Simulation summary

Calculations on chalcopyrite BeSnAs2 (I-42d) with Kwant, on bands from HSE06 with spin-orbit coupling (remark: or more, for an indirect gap, without phonons) yield a tunnelling resistance at zero bias of 5 log₁₀ of Ω cm².